Computed values

* Ta (No. 229), substitutional Pd dopant: DFT (r2SCAN) Bader charge on Pd -1.33 e, local magnetic moment on Pd 0 μB, Ω_rel -4.2 Å^3, minimum Pd-Ta distance 2.87 Å
* HfN (No. 225), Pd diffusion by exchange with a vacancy, on N's site, paired with a vacancy of N: DFT (r2SCAN) Bader charge on Pd at the saddle point -1.46 e, transition-state palladium magnetic moment 0 μB, V_rel (saddle point) 21.8 Å^3, shortest Pd–N separation in the transition-state geometry 2.11 Å, shortest Pd–Hf separation in the transition-state geometry 2.45 Å